Computed values

[r²SCAN molecular dynamics] p(2×2)-reconstructed Ge(100) slab (initially adsorbate-free, tilted dimers) with HCl added at an areal density of 4.7 nm⁻², recoil ejection of Cl from the surface, momentum imparted along the outward normal to the topmost atom, Cl, held to the surface by 1 Cl-Ge bond, 1.28 nm² surface cell at 0 K (remark: not checked against measurements): estimated residual outward kinetic energy of Cl after escape, for a recoil energy of 4.224 eV = 0.19 eV, estimated residual outward kinetic energy of Cl after escape, for a recoil energy of 5.473 eV = 1.52 eV